compound & system & theory & remark & result \\
\hline
TiO2 in the rutile structure with Sn occupying 1 of the Ti sites in 8 formula units & (001) film biaxially strained by 0%, C2/m structure, indexed on the parent rutile cell with a ≤ b, single domain, clamped at constant strain, 0 K & DFT-LDA & the same calculation in r2SCAN+rVV10 missed its lab check; undoped rutile TiO2 comes out much too soft & lowest principal static permittivity 179; middle principal static permittivity 187; highest principal static permittivity 650 \\
vanadium on W's site in free-standing monolayer WS2 (2H) under 2% biaxial compression & - & HSE06 hybrid DFT & a hybrid suits the metal reservoir poorly; a lower bound, as the guest's own compounds aren't counted; not checked against measurements & formation energy when neutral (W-rich, with V from bcc V) 0.06 eV; formation energy when neutral (S-rich, with V from bcc V) -2.64 eV \\
amorphous InGaZnO4 of low density (4.75 g/cm³) & O atom (bonded to 1 Ga and 2 Zn; 2.74 Å from the defect) at an O vacancy (charge +2; the missing O was bonded to 1 In, 1 Ga and 1 Zn; nearest metals Zn at 2.0 Å, In at 2.3 Å, Ga at 2.9 Å, Zn at 3.2 Å and Ga at 3.3 Å) & r2SCAN meta-GGA & not checked against measurements; a learned potential made the glass; without the cell's charged background, about 0.2 eV higher per unit of positive charge; with the core hole its sign may differ & initial-state O 1s binding-energy shift (relative to its element's mean in the defect-free film) 0.88 eV; initial-state O 1s binding-energy shift (relative to the same atom without the defect) 0.30 eV \\
Zr + I system (two neutral atoms in free space) & lowest electronic state found, relative to the separated-atom limit & scalar-relativistic PBE0 & not checked against measurements & interaction energy (0.35 Å apart) 8299.3 eV; interaction energy (0.4 Å apart) 5691.2 eV; interaction energy (0.45 Å apart) 4077.2 eV; interaction energy (0.5 Å apart) 3032.6 eV; interaction energy (0.6 Å apart) 1755.6 eV; interaction energy (0.7 Å apart) 1029.7 eV \\
WCl5(NH2) → WCl4(NH2) + Cl (gas phase) & - & PBE0-D3(BJ)//ωB97X-D3(BJ) & not checked against measurements & bond dissociation energy at 0 K 1.95 eV \\
alpha-alumina & Ge atom occupying an Al lattice site next to an O vacancy defect, charge 0, spin 1/2, about C1 symmetry, nucleus: O with 3 Al at 1.82 to 1.93 Å and 1 Ge at 2.05 Å, 2.05 Å from the atom with the most spin & r2SCAN on HSE06 geometries & in a test radical the isotropic part was over 25% off the all-electron value & isotropic ¹⁷O hyperfine coupling a -92.2 MHz; axial ¹⁷O hyperfine coupling b (A∥ = a + 2b) -12.1 MHz \\
the gas-phase dissociation SiCpH → SiCp + H & - & B2GP-PLYP-D3(BJ)//ωB97X-D3(BJ) & not checked against measurements & bond dissociation energy at 0 K 3.06 eV \\
clean C54-TiSi2(001) surface & HfCl4 adsorbed on a full inhibitor layer of acetic acid (bound by AcOH → C2H3O2* + H*; 3.2 per nm²), less one molecule per cell,, in-plane cell area 1.57 nm² & transition-state theory on optB88-vdW//r2SCAN+rVV10 & not checked against measurements; the slab has a lower form; with estimated vibrations & Arrhenius activation energy of molecular desorption (250 °C) 2.20 eV; log10 of the rate constant of molecular desorption in s⁻¹ (150 °C) -8.6; log10 of the rate constant of molecular desorption in s⁻¹ (250 °C) -3.6; log10 of the rate constant of molecular desorption in s⁻¹ (350 °C) -0.2 \\
rock salt AlN with Zn on 25% of the cation sites and Ta on 12.5% of the cation sites & stress-free, one quasi-random Al30Zn12Ta6N48 cell & DFT-LDA & not checked against measurements & lattice constant a 4.145 Å \\
pseudomorphic Hf on bare TiN(111), ending in Ti & 2 monolayers & r2SCAN+rVV10 & the slab's magnetism may be an artefact & work function 4.70 eV; shortest distance from the first layer to substrate Ti 3.09 Å; magnitude of the top layer's Hirshfeld spin moment per atom 0.37 μB; top layer's d-band centre relative to the Fermi level 1.73 eV \\
Cl* + H2O* → OH* + HCl* on Al-terminated Al3Ti(110) & - & RPBE//rev-vdW-DF2 & not checked against measurements & reaction energy (each species adsorbed separately) 0.39 eV \\
bare β-Si3N4(10-10) & etch step SF4(g) → F (on 1 Si) + SF3 (on 2 N), with the surface's N-Si and N-Si parted (SF4 breaking its S-F bond), 1.32 nm² cell & RPBE//r2SCAN+rVV10 & not checked against measurements & reaction energy (from the separated reactants to the product) -3.23 eV \\
amorphous SiO2 with 4.1 OH/nm² & acetylacetone (enol) adsorbed, in-plane cell area 1.45 nm² & ωB97M-V//r2SCAN+rVV10 & not checked against measurements; one patch of a glass that a learned potential made; the slab has a lower form & molecular adsorption energy (negative if bound) -1.15 eV \\
Ta45Si30N25 as a non-crystalline solid & quenched from the melt & r2SCAN on PBEsol geometries & a learned potential made the glass & density of states at the Fermi level 0.37 states/(eV atom) \\
dimerized (100) face of Si0.5Ge0.5 (2×1 reconstruction, every dimer atom singly Cl-terminated) & reaction Cl* + GeH4 → H* + GeH3Cl, in-plane cell area 1.22 nm² & rev-vdW-DF2//r2SCAN+rVV10 & not checked against measurements; one random arrangement of the alloy & reaction energy (from the separated reactants to the adsorbed products) 0.10 eV; reaction energy (from the separated reactants to the separated products) 0.07 eV; desorption energy of the gaseous product -0.02 eV \\
aqueous cleavage of the Si-O bond of Si(OH)3-OC2H5 (a cluster model of deposited SiO2) by HF2⁻ & 1 M etchant, 3 more waters treated explicitly, associative channel, distinct from the lowest-lying path found & ωB97M-V/SMD//B3LYP-D4 & this method missed its lab check & Gibbs energy barrier at 25 °C (largest rise from the reactants or any minimum reached first) 47.2 kJ/mol \\
amorphous InZnO_x (In/Zn = 1/5) & O atom (bonded to 1 In and 3 Zn; 3.41 Å from the defect) at interstitial H (charge +1; as a hydroxyl; nearest metals Zn at 2.5 Å, Zn at 2.5 Å, Zn at 2.5 Å, Zn at 2.6 Å and Zn at 2.7 Å) & LAK on r2SCAN geometries & such values missed their lab check; a learned potential made the glass & quadrupole coupling C_Q of ¹⁷O -2.42 MHz \\
Si(100)-2×1:H, with a single H on every dimer atom & inhibitor layer of acetic acid (bound by AcOH + H* → C2H3O2* + H2), surface cell area 1.18 nm², 0.8 molecules nm⁻² & r2SCAN+rVV10 & this layer may not form & mean length of the O-Si bonds to the surface 1.71 Å; mean Bader charge of a molecule's largest adsorbed fragment -0.87 e; change in the cell's dipole moment from the uninhibited surface (positive if its positive end points outward) 0.30 e Å \\
germanium dangling bond back-bonded to three oxygen atoms near the interface of GeO2 with Ge(001) & 3.7 Å into the amorphous GeO2 from interface 2, total charge 0, reaction: Ge-H → bare Ge + H on a nearby anion & HISS & one path at one site in one model; not checked against measurements & forward barrier 1.38 eV; reverse barrier 0.09 eV; reaction energy (final less initial state) 1.29 eV \\
clean (111) facet of Cu & trimethoxy(propyl)silane adsorbed, in-plane cell area 1.48 nm² & transition-state theory on r2SCAN+rVV10 & - & Arrhenius activation energy of molecular desorption (250 °C) 1.20 eV; log10 of the prefactor of molecular desorption in s⁻¹ (250 °C) 18.7; log10 of the rate constant of molecular desorption in s⁻¹ (150 °C) 4.3; log10 of the rate constant of molecular desorption in s⁻¹ (250 °C) 7.1; log10 of the rate constant of molecular desorption in s⁻¹ (350 °C) 8.9; log10 of the rate constant of molecular desorption in s⁻¹ (450 °C) 10.2 \\
Langmuir-Hinshelwood step hfac* + N2H4* → Hhfac* + NH2NH* on Ir(211) & Hhfac: hexafluoroacetylacetone (enol), hfac: hexafluoroacetylacetonate & harmonic transition-state theory on optB88-vdW//rev-vdW-DF2 & the same calculation in rev-vdW-DF2 missed its lab check on barriers & log10 of the forward rate constant in s⁻¹ (200 °C, per site at unit coverages) 8.0; log10 of the forward rate constant in s⁻¹ (300 °C, per site at unit coverages) 8.8; log10 of the forward rate constant in s⁻¹ (400 °C, per site at unit coverages) 9.3; log10 of the backward rate constant in s⁻¹ (300 °C, per site at unit coverages) 9.0 \\
the aqueous cleavage of the Si-Si bond of SiH2(OH)-SiH2SiH3 (a cluster model of silicon) by F⁻ & 3 further explicit waters, etchant at 1 mol/L, associative path & PBE0-D3(BJ)/SMD//B3LYP-D4 & this method missed its lab check; the change with temperature is unreliable & log10 of the Eyring rate per bond in s⁻¹ (80 °C, 1 mol/L of etchant) 3.5 \\
hydroxylated (-111) face of monoclinic-phase HfO2 with singly coordinated OH at 2.3 nm⁻² and bridging OH at 2.3 nm⁻² & band of the antisymmetric Mo-C stretch of C bonded to Mo and O (mixed with the skeletal bend at Hf bonded to seven O; the higher in wavenumber of 2 such; 2 modes per cell) at the reacting site after the step Mo(CO)6 → Mo(CO)5* + CO, 1.3 nm² per periodic cell & r2SCAN+rVV10 & not checked against measurements; the product may have lower forms & infrared intensity (per cell, field normal to the surface) 3.8 km/mol \\
amorphous In-Ga oxide (In:Ga = 1:2) & O atom (neighbours Ga at 1.81 Å (which has 4 O), Ga at 1.90 Å (6 O), In at 2.02 Å (5 O); 2.5 Å from the defect) at an O vacancy holding one H (charge +1; as H on metal; the missing O was bonded to 2 In and 2 Ga; nearest metals Ga at 1.8 Å, Ga at 2.2 Å, In at 2.3 Å, In at 2.7 Å and Ga at 3.5 Å) & LAK ΔSCF on r2SCAN geometries & not checked against measurements; a learned potential made the glass; includes a lasting rearrangement of the glass; without the cell's charged background, about 0.2 eV higher per unit of positive charge & core-level O 1s binding-energy shift (relative to its element's mean in the defect-free film) -0.10 eV \\